* amorphous InGaZnO4, O atom (bonded to 2 Ga and 1 Zn; 3.54 Å from the defect) at interstitial H (charge +1; as a hydroxyl; nearest metals Zn at 2.2 Å, Zn at 2.4 Å, In at 2.5 Å, Ga at 2.7 Å and Ga at 2.8 Å): LAK on r2SCAN geometries (remark: such values missed their lab check; a learned potential made the glass; the sign means little, as η is near 1) quadrupole coupling C_Q of ¹⁷O 3.66 MHz
* amorphous In-Ga-Zn-O (In:Ga:Zn = 2:1:1), O atom (neighbours In at 2.05 Å (which has 4 O), Ga at 2.07 Å (5 O), In at 2.14 Å (5 O), In at 2.40 Å (6 O); 3.67 Å from the defect) at an O vacancy holding two H (charge 0; as two H on metals; the missing O was bonded to 4 In; nearest metals In at 1.9 Å, In at 2.4 Å, In at 2.6 Å, In at 3.5 Å and In at 3.6 Å): HSE06 on r2SCAN geometries (remark: such values missed their lab check; a learned potential made the glass; includes a lasting rearrangement of the glass) quadrupole coupling C_Q of ¹⁷O -2.73 MHz, field-gradient asymmetry η 0.65
* amorphous In-Ga-Zn-O (In:Ga:Zn = 1:3:6), O atom (bonded to 4 Zn; 3.78 Å from the defect) at an O vacancy holding one H (charge -1; as H on metal; the missing O was bonded to 2 Ga and 2 Zn; nearest metals Ga at 1.3 Å, Zn at 1.8 Å, Zn at 2.0 Å, Zn at 3.1 Å and Ga at 3.6 Å): LAK on r2SCAN geometries (remark: such values missed their lab check; a learned potential made the glass; metals trap two of the electrons, and in HSE06 such forms are almost never as stable as charge +1; includes a lasting rearrangement of the glass) quadrupole coupling C_Q of ¹⁷O 1.76 MHz
* amorphous In-Ga-Zn-O (In:Ga:Zn = 3:1:1), O atom (bonded to 3 In and 1 Ga at 1.93 to 2.35 Å) (the lower in coupling of 2 such), defect-free, melt-quenched sample 2: r2SCAN meta-GGA (remark: such values missed their lab check; a learned potential made the glass) quadrupole coupling C_Q of ¹⁷O -3.20 MHz, field-gradient asymmetry η 0.41
* amorphous In-Ga-Zn-O (In:Ga:Zn = 3:1:2), O atom (bonded to 2 In and 2 Zn at 1.94 to 2.17 Å), defect-free, melt-quenched sample 2: LAK on r2SCAN geometries (remark: such values missed their lab check; a learned potential made the glass) quadrupole coupling C_Q of ¹⁷O 3.68 MHz
* amorphous In-Ga-Zn-O (In:Ga:Zn = 1:1:2), O atom (bonded to 1 In, 1 Ga and 2 Zn at 1.85 to 2.21 Å), defect-free, melt-quenched sample 1: r2SCAN meta-GGA (remark: such values missed their lab check; a learned potential made the glass) quadrupole coupling C_Q of ¹⁷O 3.58 MHz, field-gradient asymmetry η 0.24
* amorphous In-Zn mixed oxide with a molar In-to-Zn ratio of 1:3, O atom (bonded to 4 Zn; 3.86 Å from the defect) at interstitial H (charge -1; as a hydroxyl; nearest metals Zn at 2.2 Å, In at 2.4 Å, Zn at 2.5 Å, In at 2.6 Å and Zn at 2.6 Å): LAK on r2SCAN geometries (remark: such values missed their lab check; a learned potential made the glass; it may ionize in a larger cell; metals trap two of the electrons, and in HSE06 such forms are almost never as stable as charge +1; includes a lasting rearrangement of the glass) quadrupole coupling C_Q of ¹⁷O 2.65 MHz
* amorphous In-Ga-Zn-O (In:Ga:Zn = 4:2:3), O atom (bonded to 1 Ga and 2 Zn; 3.33 Å from the defect) at an O vacancy holding two H (charge 0; as two H on metals; the missing O was bonded to 3 In; nearest metals In at 1.9 Å, In at 2.2 Å, In at 2.3 Å, Zn at 2.9 Å and Zn at 3.2 Å): r2SCAN meta-GGA (remark: such values missed their lab check; a learned potential made the glass; the sign means little, as η is near 1) quadrupole coupling C_Q of ¹⁷O 4.09 MHz, field-gradient asymmetry η 0.91